Q: What does r2SCAN+rVV10 give for MnPt2Co3 (C2/m)?
A: The net spin moment is 1.75 μB per atom.

Q: What does hybrid DFT (HSE06) give for TaV2Rh3Ni6 (C2/m) (+4.5% biaxial strain in the (100) plane, other dimensions held)?
A: The calculated VBM–CBM gap is 0.00 eV.

Q: What does DFT (r2SCAN) give for NbWRu2Rh2 (Imm2, orthorhombic)?
A: The average DOS within approximately ±0.2 eV of the Fermi level is 1.250 states/eV per atom.

Task: estimate the optB88-vdW result for GeSeTe (P3m1).
Answer: average DOS within approximately ±0.2 eV of the Fermi level 0.594 states/eV per atom and mean Fermi speed 9.023 10⁵ m/s

Q: What does DFT (r2SCAN) give for Ag3Au3Sn2 (R3m)?
A: The density is 12.41 g/cc, the mean NN distance is 2.874 Å, the lattice parameter a is 4.766 Å, the unit cell dimension c is 23.50 Å and the average distance from the Au site to its first coordination shell is 3.072 Å.

Q: What does LDA (VWN) give for FeCo6Sb (P4/mmm, tetragonal)?
A: The net spin moment is 1.14 μB per atom.

Q: What does rev-vdW-DF2 give for Bi4Ge3O12 (I4/mmm, tetragonal)?
A: The formation enthalpy is -1.55 eV/atom.

Task: estimate the MACE-MPA-0 (machine-learned potential) result for HfTiV2Pd12 (I4/mmm).
Answer: formation enthalpy -0.49 eV/atom

Task: estimate the GLLB-SC result for Na2ZnF4 (I4/mmm, tetragonal).
Answer: directional harmonic mean hole mass ⟨1/mh*⟩⁻¹ 0.955 m₀

Q: What does r2SCAN+D3(BJ) give for C26H10F4S4 (P21/c, monoclinic) (2 GPa) (remark: doubtful: the k-points may have missed a band edge, or a crossing of bands)?
A: The directional harmonic mean hole mass ⟨1/mh*⟩⁻¹ is 4.159 m₀.

Task: estimate the rev-vdW-DF2 result for Pb2CoO2Cl2 (I4/mmm, tetragonal).
Answer: calculated VBM–CBM gap 0.00 eV

Q: What does DFT-PBEsol give for MoAg2Co (Cmcm, orthorhombic)?
A: The average DOS within approximately ±0.2 eV of the Fermi level is 1.124 states/eV per atom.